First-principles data

Formula; Space group; System; Functional; Remark; Maximum zone-center phonon frequency (no LO-TO splitting) [cm⁻¹]
Ti2Ni; I4/mmm; -1.2% biaxial strain in the (001) plane; HISS; without LO-TO splitting; 334